First-principles data

Sr2SeH2 (space group P-3m1) / BEEF-vdW / softest optical mode frequency at q = 0 (negative if unstable) 90.42 1/cm
ordered RbLi2P0.5Sb0.5 (space group Pmm2), in the Cs2Li4PSb lattice / HISS+SOC / softest optical mode frequency at q = 0 (negative if unstable) 31.56 1/cm
TiTa2Nb3 intermetallic (space group P4/mmm), +3% uniaxial deformation along [110] / DFT (PBEsol) / V/N 17.5 Å3/atom
TaTiPd4Zn2 (space group Cmmm) / hybrid DFT (HSE06) / enthalpy of mixing ΔH_mix from the I4/mmm end members TiPd2Zn and TaPd2Zn -27.29 meV/atom / Poisson's ratio (Voigt–Reuss–Hill average) 0.329 / polycrystalline longitudinal sound velocity 4.908 km s⁻¹ / shear sound speed (polycrystalline) 2.475 km s⁻¹ / θD from the mean sound velocity 335.4 K